{"formula": "a-InGaZnO (In:Ga:Zn = 1:3:2)", "case": "O atom (bonded to 3 Ga at 1.84 to 1.96 Å), pristine, quenched model 8", "xc": "HSE06 on r2SCAN geometries", "remark": "such values missed their lab check; a learned potential made the glass", "¹⁷O QCC (C_Q) [MHz]": 4.26}
{"formula": "OH-terminated α-Al2O3(0001) with a bridging-OH coverage of 15.3 per nm²", "case": "reaction O-H* + (O)2BCl* → (O)3B* + HCl (later ligand exchange; following O-H* + BCl3 → O-BCl2* + HCl and then O-H* + O-BCl2* → (O)2BCl* + HCl; the grafted B is bonded to two O and one OH of the surface), 1.37 nm² surface cell", "xc": "r2SCAN+rVV10", "Bader charge of reacting O (TS) [e]": -1.56, "Bader charge of reacting H (TS) [e]": 0.62, "Bader charge of reacting B (TS) [e]": 2.40, "Bader charge of reacting Cl (TS) [e]": -0.75}
{"formula": "non-crystalline InGaZnO4 formed by cooling at 3 kelvin per picosecond", "case": "O atom (bonded to 1 In, 1 Ga and 1 Zn; 3.42 Å from the defect) at interstitial H (charge -1; as a hydroxyl; nearest metals Ga at 2.4 Å, Zn at 2.4 Å, In at 2.5 Å, In at 2.8 Å and Ga at 3.3 Å)", "xc": "LAK on r2SCAN geometries", "remark": "such values missed their lab check; a learned potential made the glass; it may ionize in a larger cell; metals trap two of the electrons, and in HSE06 such forms are almost never as stable as charge +1; includes a lasting rearrangement of the glass", "¹⁷O QCC (C_Q) [MHz]": 4.96}
{"formula": "reaction Rh(CH2CHCH)* → Rh* + CH2CHCH* on Al/Rh-terminated RhAl(110) precovered with 11.9 Al per nm²", "case": "surface cell area 1.01 nm²", "xc": "RPBE//rev-vdW-DF2", "remark": "the saddle has no imaginary mode on a rigid slab; the surface itself rearranges; it binds differently on the clean surface", "ΔE_TS relative to the clean surface (gas-phase reference for both) [eV]": -2.97}
{"formula": "gaseous Cr(OAc)3", "case": "name: tris(acetato)chromium", "xc": "G0W0@ωB97X-D3(BJ)//ωB97X-D3(BJ)", "remark": "not checked against measurements", "E_B of occupied level 13 (numbered from the HOMO, degenerate levels grouped) [eV]": 14.7, "E_B of occupied level 14 (numbered from the HOMO, degenerate levels grouped) [eV]": 16.1, "E_B of occupied level 15 (numbered from the HOMO, degenerate levels grouped) [eV]": 16.2, "E_B of occupied level 16 (numbered from the HOMO, degenerate levels grouped) [eV]": 16.4, "E_B of occupied level 17 (numbered from the HOMO, degenerate levels grouped) [eV]": 16.7, "E_B of occupied level 18 (numbered from the HOMO, degenerate levels grouped) [eV]": 18.6}
{"formula": "β-Ga2O3", "sg": "C2/m", "case": "Li on Ga's site next to interstitial H, charge 0, at a 4-fold site of Ga, C1 symmetry", "xc": "HSE06 at r2SCAN's lattice", "H–O bond length at the defect [Å]": 0.965, "H···A distance (A = nearest acceptor faced by the defect H, here O) [Å]": 2.281, "defect bond length d_Li-O (shortest) [Å]": 1.793}
{"formula": "Si (silicon)", "case": "Te_Si-Te_Si associate, ground-state structure at each charge state q", "xc": "DFT (r2SCAN)", "V_rel (q = +2, E_F = VBM) [Å^3]": 27.0, "relaxation volume of the defect with charge +2, electron chemical potential at the CBM [Å^3]": 21.3, "sensitivity of the defect formation energy to biaxial tensile strain in the (001) plane, charge state +2, electron chemical potential at the VBM [meV/%]": -207, "strain derivative of the defect formation energy for uniaxial stress along [110] (tensile strain positive), charge state +2, E_F at the VBM, minimum over defect orientations [meV/%]": -121, "strain coefficient of the formation energy (tension positive) for uniaxial loading along [110] with free lateral relaxation, most positive over orientations, charge +2, Fermi level at E_V [meV/%]": -73}
{"formula": "hexagonal lanthanum oxide", "case": "Co_La, charge -2, spin 1, about C1 symmetry, nucleus: La with 7 O at 2.38 to 2.76 Å, 4.78 Å from the atom with the most spin", "xc": "PBEsol on HSE06 geometries", "Voronoi atomic spin population ρ [electrons]": 0.003}